BaLaMg4Pt2 (Amm2); r²SCAN (remark: metallic, and in good metals electrons carry most of the heat); Pugh ratio (K/G) 2.02; longitudinal sound velocity 3.61 km s⁻¹; shear sound velocity 1.97 km s⁻¹; mean sound velocity v$_{m}$ 2.20 km s⁻¹; Debye temp. 224 K; minimum lattice thermal conductivity 0.49 W/(m·K)
Ga$_{4}$Ba$_{5}$Se$_{10}$ (Fmm2); r²SCAN+rVV10; Pugh ratio (K/G) 1.64; longitudinal sound velocity 3.56 km s⁻¹; shear sound velocity 2.07 km s⁻¹; mean sound velocity v$_{m}$ 2.29 km s⁻¹; Debye temp. 224 K; minimum lattice thermal conductivity 0.46 W/(m·K)
Al$_{9}$Pt$_{2}$Y$_{3}$ (Immm); r²SCAN (remark: metallic, and in good metals electrons carry most of the heat); Pugh ratio (K/G) 1.39; longitudinal sound velocity 5.70 km s⁻¹; shear sound velocity 3.46 km s⁻¹; mean sound velocity v$_{m}$ 3.82 km s⁻¹; Debye temp. 429 K; minimum lattice thermal conductivity 1.0 W/(m·K)
MnCrV4O12 (P1); r²SCAN+U; Pugh ratio (K/G) 2.10; longitudinal sound velocity 5.70 km s⁻¹; shear sound velocity 3.08 km s⁻¹; mean sound velocity v$_{m}$ 3.43 km s⁻¹; Debye temp. 430 K; minimum lattice thermal conductivity 1.2 W/(m·K)
CaSO$_{4}$ (I4$_{1}$/amd); r²SCAN; Pugh ratio (K/G) 2.34; longitudinal sound velocity 6.47 km s⁻¹; shear sound velocity 3.38 km s⁻¹; mean sound velocity v$_{m}$ 3.78 km s⁻¹; Debye temp. 487 K; minimum lattice thermal conductivity 1.4 W/(m·K); vs measured: CaSO4 (anhydrite, Cmcm): longitudinal speed of sound = 6.09 km/s (polycrystal, pore-free evaporite rock, mean value), transverse speed of sound = 3.126 km/s
CoRuIr6 (P4/mmm); r²SCAN (remark: metallic, and in good metals electrons carry most of the heat); Pugh ratio (K/G) 1.56; longitudinal sound velocity 5.67 km s⁻¹; shear sound velocity 3.33 km s⁻¹; mean sound velocity v$_{m}$ 3.70 km s⁻¹; Debye temp. 459 K; minimum lattice thermal conductivity 1.2 W/(m·K)
As$_{2}$Te$_{2}$S (R$\bar{3}$m); r²SCAN+rVV10; Pugh ratio (K/G) 1.59; longitudinal sound velocity 3.48 km s⁻¹; shear sound velocity 2.03 km s⁻¹; mean sound velocity v$_{m}$ 2.25 km s⁻¹; Debye temp. 228 K; minimum lattice thermal conductivity 0.48 W/(m·K)
HgAg$_{4}$Ge$_{2}$S$_{7}$ (Cc); r²SCAN; Pugh ratio (K/G) 3.58; longitudinal sound velocity 3.67 km s⁻¹; shear sound velocity 1.66 km s⁻¹; mean sound velocity v$_{m}$ 1.87 km s⁻¹; Debye temp. 196 K; minimum lattice thermal conductivity 0.48 W/(m·K)